First-principles data

reaction Ti(CH3)Cl3* → Ti(CH2)Cl3* + H* on Al-terminated γ-TiAl(110) precovered with 8.8 H per nm², lateral cell area: 1.37 nm² by optB88-vdW//rev-vdW-DF2 (remark: the same calculation in rev-vdW-DF2 missed its lab check on clean surfaces' barriers) → activation barrier from the adsorbed reactant 1.28 eV, energy of the transition state relative to the gas-phase reactant -1.27 eV, energy of the transition state less that on the clean surface, both relative to the gas -0.30 eV
Ge-I, Ru on a lattice site, at the measured lattice, charge -1, spin 1/2, about C3v symmetry, nucleus: Ge with 4 Ge at 2.44 to 2.45 Å, 6.1 Å from the atom with the most spin, mean of 3 alike by DD-PBE0 on HSE06 geometries (remark: sensitive to the k-mesh) → net spin on the atom (in its Voronoi cell) 0.015 electrons
step RuH* + H* → Ru* + H₂* on the Al/Ru-terminated RuAl(110) surface by rev-vdW-DF2 (remark: this method puts whole depositions too far uphill) → reaction energy (each species adsorbed separately) 0.14 eV
hexagonal CdSe, Pt interstitial defect by G0W0 from r²SCAN + r²SCAN+rVV10 relaxation energies (remark: a lower state may be missing; spin-orbit coupling matters here, and is left out; less sure for a partly filled d or f shell; a charge may not be stable; not converged with the cell's size; not checked against measurements) → transition level above valence band (+2/+1) 0.46 eV
NbSi₂ in P6₂22, No. 180, P on Si's site near Si on Nb's site by RPBE + defect scattering theory (remark: not checked against measurements; less reliable, as a host atom has left its site; another form has nearly the same energy) → residual resistivity in the dilute limit (averaged over directions) 65.3 μΩ cm per at.%
Ni₂Al₃ in P3̄m1, No. 164, Al vacancy migration, host-atom diffusion by RPBE on r²SCAN geometries (remark: not checked against measurements; activation energies built on it missed their lab check) → migration barrier (within the (001) plane) 0.64 eV, upper bound on the migration barrier (in all three dimensions) 0.92 eV
gaseous Mn2(CO)10, name: dimanganese decacarbonyl by B2GP-PLYP-D3(BJ)//ωB97X-D3(BJ) (remark: this method's mean absolute error is over its lab check's limit; the double hybrid and the other functionals disagree) → adiabatic ionization energy 9.14 eV
the reaction CH3CH2OH* → CH2CH2OH* + H* on Ru(0001) precovered with 1.3 dmbd per nm², 1.59 nm² cell, dmbd: 2,3-dimethylbutadiene by optB88-vdW//rev-vdW-DF2 (remark: the same calculation in rev-vdW-DF2 missed its lab check on clean surfaces' barriers; any barrier to entering the layer is left out) → energy of the transition state relative to the gas-phase reactant -0.04 eV
a free-standing (100) film of 6 cation layers cut from polar orthorhombic (Pca21) ZrO2, polar axis c, with 1 × (O added as a peroxide) on each face per 26 Å² cell by LDA on r²SCAN+rVV10 geometries (remark: not checked against measurements; the bare film is only metastable; it may have no barrier to the lower form; only metastable) → energy change from the bare film (per O added as a peroxide, taking up O2, negative if favorable) -0.417 eV
non-crystalline In–Ga–Zn oxide with [In]:[Ga]:[Zn] = 2:3:1, mean spectrum of 8 random O atoms, pristine, quenched model 8, 1 eV broadening, energies calibrated against the measured ZnO peak by LAK with a full core hole on r²SCAN geometries (remark: not checked against measurements; a learned potential made the glass) → peak cross-section of the O K-edge absorption (the only peak) 0.97 Mb
HfO₂ (polar orthorhombic Pca2₁) doped with La on 6.25% of the cation sublattice and charge-balanced by vacancies on 1.56% of O sites, uniform cation-plane-crossing switching path through Pbcm (oxygen crosses), (111) film, ε_biax = -3%, one quasirandom Hf₃₀La₂O₆₃ cell by LDA (remark: the same calculation in r2SCAN+rVV10 missed its lab check; real films switch at far lower fields) → intrinsic coercive field from the path's steepest slope (forward) 14.6 MV/cm, intrinsic coercive field from the path's steepest slope (backward) 16.7 MV/cm
Fe_4/MgO(100) (clean surface), lowest total energy among the structures sampled, no cluster-surface reaction by rev-vdW-DF2 (remark: the same calculation in r2SCAN+rVV10 missed its lab check; a larger cell may hold a lower, longer shape) → binding energy per atom against isolated adatoms (positive if bound) 1.36 eV, energy to detach one atom as an isolated adatom 2.29 eV, energy per atom relative to the bulk metal 2.23 eV, binding energy per atom against free atoms (positive if bound) 2.81 eV, energy to split into adsorbed clusters of 2 and 2 atoms 2.58 eV
Si(111):H with a single H on every topmost Si atom, surface Si atom (bonded to 3 Si, and to S of the adsorbate; level with the adsorbate-free surface's top heavy atom) beside reacted atomic S (turned into SH (with H from the slab, on Si)), surface coverage 0.87 nm⁻² by r²SCAN+rVV10 (remark: other products may be lower) → bond length Si-Si 2.35 Å, bond length Si-S (to the adsorbate) 2.16 Å
quartz-type GeO₂, Mg-on-Ge substitution, charge +2, spin 2, about C1 symmetry, nucleus: O with 2 Ge at 1.75 to 1.76 Å, 5.56 Å from the atom with the most spin by PBEsol on HSE06 geometries (remark: a lower, rearranged state exists; the ground state is unsure; another electronic state than HSE06's) → isotropic ¹⁷O hyperfine coupling a -4.02 MHz, axial ¹⁷O hyperfine coupling b (A∥ = a + 2b) -2.21 MHz, quadrupole coupling eQVzz/h of ¹⁷O -6.75 MHz, net spin on the atom (in its Voronoi cell) 0.055 electrons
β-Si3N4(0001) with 6.0 NH2 and 6.0 NH per nm², band of the scissor of NH2 bonded to Si (3 modes per cell) at the reacting site before the step N-H* + SiPh(OMe)3 → N-SiPh(OMe)2* + MeOH, 1.5 nm² cell by r²SCAN+rVV10 (remark: such values missed their lab check in r2SCAN+rVV10) → harmonic wavenumber (intensity-weighted mean) 1530 cm-1, harmonic wavenumber with D in place of H 1148 cm-1
fcc Rh Σ3(111)[11̄0] symmetric tilt GB (coherent twin) with Ru solute, substitutional at Rh site, 5.33 solute atoms/nm² by r²SCAN (remark: the solute's site lies off the boundary plane) → shortest Ru-Rh distance 2.66 Å, Bader charge of the Ru solute 0.23 e, expansion normal to the boundary, relative to the clean one -0.01 Å
bilayer of WSiGeN4 (N-Si-N-W-N-Ge-N from the bottom) with its upper layer shifted 1/6 of the cell's long diagonal from AbBcBbA AbBcBbA stacking, sites lettered from the bottom, anions in capitals, AbBcBbA BcCaCcB is at 1/3 by r²SCAN+rVV10 (remark: not checked against measurements) → energy relative to AbBcBbA BcCaCcB stacking 41.63 meV per unit cell, interlayer spacing between the facing atomic planes 3.201 Å, electrostatic potential step (vacuum above minus below) -976.9 mV
wurtzite AlN in P63mc, Li on Al's site next to Sc on Al's site, charge -2, atom: Sc with 5 N at 1.96 to 2.85 Å, part of the defect by r²SCAN → Bader charge of Sc (ground state) 1.83 e
non-crystalline In–Ga–Zn oxide with [In]:[Ga]:[Zn] = 1:3:6, O atom (neighbours Zn at 1.91 Å (which has 4 O), In at 2.09 Å (5 O), In at 2.10 Å (5 O); 1.72 Å from the defect) at an O vacancy (charge +2; the missing O was bonded to 3 In and 1 Zn; nearest metals Zn at 2.4 Å, In at 2.4 Å, In at 2.5 Å, In at 2.7 Å and In at 2.9 Å) by HSE06 ΔSCF on r²SCAN geometries (remark: not checked against measurements; a learned potential made the glass; includes a lasting rearrangement of the glass; without the cell's charged background, about 0.2 eV higher per unit of positive charge) → core-level O 1s binding-energy shift (relative to its element's mean in the defect-free film) -0.47 eV
non-crystalline In–Ga–Zn oxide with [In]:[Ga]:[Zn] = 1:3:2, Zn atom (bonded to 4 O; 3.59 Å from the defect) at an O vacancy with one H 3.6 Å away (charge -1; as H on metal; the missing O was bonded to 1 Ga and 3 Zn; the metals nearest to the vacant site are Zn at 1.2 Å, Ga at 1.6 Å, Zn at 2.4 Å, Ga at 3.0 Å and Ga at 3.5 Å) by r²SCAN (remark: such values missed their lab check; a learned potential made the glass; metals trap two of the electrons, and in HSE06 such forms are almost never as stable as charge +1) → quadrupole coupling C_Q of ⁶⁷Zn 14.8 MHz, field-gradient asymmetry η 0.64
monoclinic HfO2 in P21/c, Al on Hf's site next to Al on Hf's site, net spin 1 μB at charge -1 and 0 μB at charge -2, in a metastable form at charge -2 by DD-r²SCAN + one-dimensional multiphonon theory with HSE06 coupling (remark: one charge is never the lowest (negative U); one vibration describes it poorly; the carrier changes its orbital on the way; the host also self-traps holes; from an extrapolated curve; near or past the s-wave limit, so it only shows fast capture; such values missed their lab check badly, and real capture can be far faster) → direct multiphonon capture cross-section at 300 K (hole capture at charge -2) 5.3e-12 cm²
AlF₃, struck F lattice atom, α-AlF₃, 2 Al neighbours, 176-atom supercell at 0 K, PKA direction ≈3° from [101̄0], 49° from the closest bond direction, impact parameter 0.3 Å with the F atom 5.0 Å ahead by r²SCAN molecular dynamics (remark: not checked against measurements) → energy stored in the relaxed damage (after a recoil of 29.7 eV) 5.39 eV
non-crystalline In–Ga–Zn oxide with [In]:[Ga]:[Zn] = 3:2:1, Ga atom (bonded to 4 O at 1.82 to 1.87 Å) (the lower in coupling of 2 such), defect-free quenched configuration #6 by HSE06 on r²SCAN geometries (remark: such values missed their lab check; a learned potential made the glass; the sign means little, as η is near 1) → quadrupole coupling C_Q of ⁷¹Ga 10.7 MHz
alpha-cristobalite SiO₂ (101) surface carrying 4.9 × 10¹⁴ single silanols/cm², band of the O-H stretch of weakly hydrogen-bonded OH bonded to Ga and Si (one mode per cell) at the reacting site before the step Ga-O-H* + HfCl4 → Ga-O-HfCl3* + HCl (earlier: GaMe3 binds at O-H and loses Me as CH4, then H2O replaces the grafted group's Me with OH, releasing CH4 (twice)), A_cell = 1.6 nm² by PBEsol (remark: not checked against measurements; another conformer than in r2SCAN+rVV10) → infrared intensity (per cell, field normal to the surface) 9.2 km/mol